Calculated properties

| Crystal | Theory | Remark | Result |
|---|---|---|---|
| the gas-phase reaction RhF3 → RhF2 + F | CCSD(T)//PBE0-D3(BJ) | not checked against measurements; the program warned about an electronic state | ΔH_diss(298 K) of the bond 207.6 kJ/mol |
| gas-phase reaction InMe2(CH2Ph) → InMe2 + CH2Ph | PBE0-D3(BJ) | not checked against measurements | ΔH_diss(298 K) of the bond 207.6 kJ/mol; reaction entropy ΔSr (298 K, 1 bar) 177 J/(mol K) |
| gas-phase reaction Nb(NEt2)5 → Nb(NEt2)4 + NEt2 | ωB97M(2)//PBE0-D3(BJ) | not checked against measurements | ΔH_diss(298 K) of the bond 215.8 kJ/mol |
| gas-phase reaction IrCp(CO)(SMe2) → IrCp(SMe2) + CO | PBE0-D3(BJ) | not checked against measurements; a ground state's spin is unsure | ΔH_diss(298 K) of the bond 299.5 kJ/mol; reaction entropy ΔSr (298 K, 1 bar) 173 J/(mol K) |